DFT results

| crystal | space group | functional | result |
|---|---|---|---|
| SnGeSe$_3$ | P2$_1$/c, No. 14 | r2SCAN+rVV10 | hole eff. mass (b direction) 0.57 m₀; m$_h$* (16° from c) 0.85 m₀; effective hole mass along a direction tilted 16° from the normal to the b–c plane 2.2 m₀ |
| RbNa2CrO4 | I-42m | r2SCAN+U | hole eff. mass (ab plane) 5.4 m₀ |
| NbI2F2 | Immm | r2SCAN+rVV10 | hole effective mass along a 1.6 m₀; hole eff. mass (c direction) 2.3 m₀ |
| Ba$_4$As$_2$O | I4mm, No. 107 | r2SCAN+rVV10 | hole eff. mass (ab plane) 0.31 m₀; hole eff. mass (c direction) 1.7 m₀ |
| ZnTiV(PO4)3 | Cc | r2SCAN+U | m$_h$* (12° from c) 6.7 m₀; hole eff. mass (b direction) 6.7 m₀; effective hole mass along a direction tilted 12° from the normal to the b–c plane 32 m₀ |
| Ba3SrPu2O9 | C2/m | r2SCAN | hole eff. mass (b direction) 2.1 m₀; out-of-plane hole effective mass (⊥ ab) 3.3 m₀; hole effective mass along a 26 m₀ |
| CaSiTeO$_6$ | P$\bar{3}$1c, No. 163 | r2SCAN | hole eff. mass (ab plane) 8.7 m₀; hole eff. mass (c direction) 4.5 m₀ |
| RuCuF$_7$ | Imma, No. 74 | r2SCAN | hole eff. mass (b direction) 2.9 m₀; hole effective mass along a 7.1 m₀; hole eff. mass (c direction) 7.6 m₀ |
| CsAgScCl5 | C2/c | r2SCAN+rVV10 | effective hole mass along a direction tilted 12° from the normal to the b–c plane 1.6 m₀; hole eff. mass (b direction) 2.6 m₀; m$_h$* (12° from c) 4.3 m₀ |
| AlGaHgTe$_4$ | I$\bar{4}$, No. 82 | r2SCAN+rVV10 | hole eff. mass (ab plane) 0.61 m₀; hole eff. mass (c direction) 0.62 m₀ |
| Sc$_3$Tl$_2$CsF$_{12}$ | R$\bar{3}$m, No. 166 | r2SCAN | hole eff. mass (ab plane) 5.2 m₀; hole eff. mass (c direction) 2.5 m₀ |
| CsGaUBr6 | P-31c | r2SCAN+U | hole eff. mass (ab plane) 3.4 m₀; hole eff. mass (c direction) 39 m₀ |
| Mo$_5$AlMg$_3$NaO$_{20}$ | P$\bar{1}$, No. 2 | r2SCAN | hole effective mass at 4 degrees from the crystallographic a direction 23 m₀ |
| GaKSi$_3$O$_8$ feldspar | P$\bar{1}$, No. 2 | r2SCAN | hole effective mass at 3° from [111] 2.7 m₀; hole effective mass at 7° from [10$\bar{1}$] 31 m₀ |
| C$_5$H$_7$N$_{11}$O$_6$ | P$\bar{1}$, No. 2 | r2SCAN+rVV10 | m$_h$* (17° from b) 9.5 m₀; m$_h$* (19° from c) 16 m₀ |
| SnTiNaCl$_6$ | C2/c, No. 15 | r2SCAN+U+rVV10 | hole eff. mass (b direction) 7.5 m₀; hole effective mass at 27° from [10$\bar{1}$] 13 m₀; hole effective mass at 4° from [101] 32 m₀ |